Calculated properties

Ca(111)/β-gallia-structured Al2O3(100) was studied in r2SCAN+rVV10, where its spacing equals 2.46 Å.

Within r2SCAN+rVV10, Pt3Sn(111)/LiTaO3(10−10) is found to have a spacing of 2.04 Å.

Within r2SCAN+rVV10, Fe(110) on ZrSiO4(100) (zircon structure) is found to have a spacing of 1.77 Å.

Within r2SCAN+rVV10, Rh(111)/OsB2(210) is found to have a spacing of 1.32 Å.

Li(110)/LiF(001) was studied in r2SCAN+rVV10, where its spacing equals 2.19 Å.

Mo(110) on RuO2(110) (rutile structure) was studied in r2SCAN+rVV10, where its spacing equals 1.24 Å.

Co(0001) on SiO2(100) (rutile structure) was studied in r2SCAN+rVV10, where its spacing equals 1.98 Å.

Ir(111)/CeO2(111) was studied in r2SCAN+rVV10, where its spacing equals 2.01 Å.

Ru(0001)/RhSi(110) was studied in r2SCAN+rVV10, where its spacing equals 1.78 Å.

Fe(110)/SnO(001) was studied in r2SCAN+rVV10, where its spacing equals 2.33 Å.

Within r2SCAN+rVV10, Ni(001)/Ta3N5(011) is found to have a spacing of 0.81 Å.

Within r2SCAN+rVV10, Cu(111)/SrO-terminated SrTiO3(001) is found to have a spacing of 2.69 Å.

Within r2SCAN+rVV10, Os(0001)/Sn-terminated SrSnO3(010) is found to have a spacing of 2.04 Å.

Al(001) on NiSi2(110) (fluorite structure) was studied in r2SCAN+rVV10, where its spacing equals 2.09 Å.

Cu3Au(111)/BeAl2O4(100) was studied in r2SCAN+rVV10, where its spacing equals 1.96 Å.

Pd(111) on SnO2(110) (rutile structure) was studied in r2SCAN+rVV10, where its spacing equals 1.72 Å.

Tl(0001)/polar orthorhombic hafnia-structured HfO2(210) was studied in r2SCAN+rVV10, where its spacing equals 2.25 Å.

Within r2SCAN+rVV10, Pt3Sn(111) on B-ended TiB2(0001) (aluminium diboride structure) is found to have a spacing of 2.09 Å.

Sb(0001) on HfO2(101) (tetragonal zirconia structure) was studied in r2SCAN+rVV10, where its spacing equals 2.57 Å.

Pb(001) on SiC(110) (zinc blende structure) was studied in r2SCAN+rVV10, where its spacing equals 2.09 Å.

W(110)/NaF(110) was studied in r2SCAN+rVV10, where its spacing equals 2.36 Å.

Within r2SCAN+rVV10, Cr(110)/MgGa2O4(001) is found to have a spacing of 1.17 Å.

CuAu(101) on LaInO3(100) (orthorhombic perovskite structure) was studied in r2SCAN+rVV10, where its spacing equals 1.69 Å.

La(001)/Hf-terminated SrHfO3(101) was studied in r2SCAN+rVV10, where its spacing equals 1.84 Å.

Pd(111)/Ta-terminated ε-TaN-structured TaN(0001) was studied in r2SCAN+rVV10, where its spacing equals 1.92 Å.

Within r2SCAN+rVV10, Zr(0001) on AlF3(11−20) (rhombohedral trifluoride structure) (remark: the interface didn't stay intact) is found to have a spacing of 1.31 Å.

Within r2SCAN+rVV10, Co(0001)/YTaO4(010) is found to have a spacing of 2.08 Å.

Within r2SCAN+rVV10, Nb(110)/B-terminated ReB2(0001) is found to have a spacing of 1.64 Å.

Pt3Sn(111) on TiC(001) (rock salt structure) was studied in r2SCAN+rVV10, where its spacing equals 2.13 Å.

Within r2SCAN+rVV10, V(110)/MoC(10−11) is found to have a spacing of 1.75 Å.

CuZn(110)/polar orthorhombic hafnia-structured ZrO2(110) was studied in r2SCAN+rVV10, where its spacing equals 2.15 Å.

Within r2SCAN+rVV10, Rh(001)/KTaO3(110) is found to have a spacing of 1.56 Å.